Calculated properties

RPBE on r2SCAN geometries gives the recoil ejection of SiF from the surface of Si0.5Ge0.5(100)-(2×1), with one H on each dimer atom, then modified (H replaced by F: 1.6 per nm²) (outward momentum normal to the surface imparted to the entire SiF moiety, attached via 3 Si–Ge bonds with its Si lying 1.53 Å beneath the topmost atom, 1.22 nm² simulation cell, 0 K) (remark: not checked against measurements) an E_removal (neutral SiF to infinite separation, unrelaxed) of 4.97 eV.

PBEsol on r2SCAN geometries predicts that the recoil ejection of H from the surface of Si(100)-(2×1), with one H on each dimer atom, then modified (added HCl: 0.8 per nm²) (kick along the outward normal to the H atom, which has 1 H-Si bond to the surface and lies 0.49 Å below the highest atom, 1.18 nm² cell at 0 K) (remark: the same calculation in r2SCAN missed its lab check on differences between elements' cohesive energies) has a vertical dissociation energy for removing a neutral hydrogen atom at fixed geometry of 3.50 eV.

r2SCAN+rVV10 on r2SCAN geometries gives the recoil ejection of Au from the surface of bare (111) face of Au (kick along the outward normal to the Au atom, which has 9 Au-Au bonds to the surface and is outermost, 0.87 nm² cell at 0 K) (remark: the same calculation in r2SCAN missed its lab check on differences between elements' cohesive energies) a vertical dissociation energy for removing a neutral gold atom at fixed geometry of 4.55 eV.

r2SCAN+rVV10 on r2SCAN geometries predicts that the recoil ejection of H from the surface of initially bare Cu(111), then modified (added H: 18.2 per nm²) (kick along the outward normal to the H atom, which has 3 H-Cu bonds to the surface and is outermost, 0.66 nm² cell at 0 K) (remark: the same calculation in r2SCAN missed its lab check on differences between elements' cohesive energies) has a vertical dissociation energy for removing a neutral hydrogen atom at fixed geometry of 2.46 eV.

RPBE on r2SCAN geometries predicts that the recoil ejection of O from the surface of (110)-oriented tungsten with 3.5 × 10¹⁴ oxygen atoms/cm² added to its bare surface (PKA: outermost O with 3 O–W bonds to the surface, direction: outward normal, cell: 0.85 nm², temperature: 0 K) (remark: the same calculation in r2SCAN missed its lab check on differences between elements' cohesive energies) has a vertical dissociation energy for removing a neutral oxygen atom at fixed geometry of 6.99 eV.

HSE06 on r2SCAN geometries predicts that the recoil ejection of O from the surface of α-cristobalite SiO2(101) at a coverage of 4.9 F/nm² (T = 0 K, cell area A = 1.63 nm², outward recoil ⊥ surface, O bound to 2 substrate Si atoms, height −1.42 Å relative to the topmost atom) (remark: not checked against measurements) has a vertical dissociation energy for removing a neutral oxygen atom at fixed geometry of 9.27 eV.

RPBE on r2SCAN geometries predicts that the recoil ejection of C from the surface of bare 4H-SiC(11-20) (PKA: outermost C with 3 C–Si bonds to the surface, direction: outward normal, cell: 1.07 nm², temperature: 0 K) (remark: not checked against measurements) has a vertical dissociation energy for removing a neutral carbon atom at fixed geometry of 8.66 eV.

r2SCAN+rVV10 on r2SCAN geometries predicts that the recoil ejection of Cl from the surface of initially bare monoclinic HfO2(-111), then modified (O replaced by 2 Cl: 0.8 per nm²) (kick along the outward normal to the Cl atom, which has 2 Cl-Hf bonds to the surface and lies 0.20 Å below the highest atom, 1.31 nm² cell at 0 K) (remark: not checked against measurements) has a vertical dissociation energy for removing a neutral chlorine atom at fixed geometry of 5.83 eV.

PBEsol on r2SCAN geometries gives the recoil ejection of N from the surface of OH/NH-terminated β-Si3N4(0001) (6.0 and 6.0 nm⁻², respectively) (T = 0 K, cell area A = 1.50 nm², outward recoil ⊥ surface, N bound to 3 substrate Si atoms, height −1.18 Å relative to the topmost atom) (remark: not checked against measurements) a vertical dissociation energy for removing a neutral nitrogen atom at fixed geometry of 11.86 eV.

PBEsol on r2SCAN geometries predicts that the recoil ejection of Cl from the surface of (100)-oriented TiN with 2.8 × 10¹⁴ chlorine atoms/cm² added to its bare surface (outermost Cl atom with 1 Cl-Ti bond to the surface, recoil along the outward surface normal, 0.71 nm² cell, 0 K) (remark: not checked against measurements) has a vertical dissociation energy for removing a neutral chlorine atom at fixed geometry of 4.39 eV.

RPBE on r2SCAN geometries predicts that the recoil ejection of F from the surface of fluorinated α-Al2O3(0001), with 15.3 bridging F per nm² (PKA: outermost F with 2 F–Al bonds to the surface, direction: outward normal, cell: 1.37 nm², temperature: 0 K) (remark: not checked against measurements) has a vertical dissociation energy for removing a neutral fluorine atom at fixed geometry of 7.18 eV.

r2SCAN meta-GGA gives the recoil ejection of S from the surface of WS2 monolayer (PKA: outermost S with 3 S–W bonds to the surface, direction: outward normal, cell: 1.39 nm², temperature: 0 K) (remark: not checked against measurements) a vertical dissociation energy for removing a neutral sulfur atom at fixed geometry of 6.27 eV.

RPBE on r2SCAN geometries predicts that the recoil ejection of N from the surface of clean AlN(10-10) (kick 50° from the outward normal at a random open azimuth to the N atom, which has 3 N-Al bonds to the surface and is outermost, 0.93 nm² cell at 0 K) (remark: not checked against measurements) has a vertical dissociation energy for removing a neutral nitrogen atom at fixed geometry of 8.42 eV.

r2SCAN+rVV10 on r2SCAN geometries predicts that the recoil ejection of O from the surface of bare anatase TiO2(101) (T = 0 K, cell area A = 1.16 nm², outward recoil ⊥ surface, O bound to 3 substrate Ti atoms, height −0.64 Å relative to the topmost atom) (remark: not checked against measurements) has a vertical dissociation energy for removing a neutral oxygen atom at fixed geometry of 8.92 eV.

PBEsol on r2SCAN geometries gives the recoil ejection of Pd from the surface of bare (110) face of Pd (kick along the outward normal to the Pd atom, which has 7 Pd-Pd bonds to the surface and is outermost, 0.86 nm² cell at 0 K) (remark: the same calculation in r2SCAN missed its lab check on differences between elements' cohesive energies) a vertical dissociation energy for removing a neutral palladium atom at fixed geometry of 4.92 eV.